Calculated properties

| crystal | space group | system | functional | remark | result |
|---|---|---|---|---|---|
| BaCaCuBiO5 | P4mm | neutral Ca-on-Ba antisite, 36-atom cell, from the pure elements | DFT (PBEsol) | - | E_form 0.23 eV |
| Ru5Co2 | R-3m | Ni substituting for Ru (site 3 of 3), 5% Ni | DFT (PBEsol) | - | length of lattice vector a 2.626 Å; unit-cell edge length c 44.24 Å; ⟨d⟩ from the doped site to its 12 NNs 2.642 Å; relative change in volume per atom -0.798 % |
| Ga4InP5 | R3m, No. 160 | point defect V_{Ga}^{×} (site 2 of 4), 30-atom cell | r2SCAN0 | doubtful | net spin magnetization integrated over the cell 0.001 μB; maximum atom-resolved spin moment 0.020 μB |
| CoNi | R-3m, No. 166 | (10-11)-oriented surface, 8.5 Å film | vdW-DF-C09 | - | magnetic moment per atom 1.17 Bohr magnetons per atom |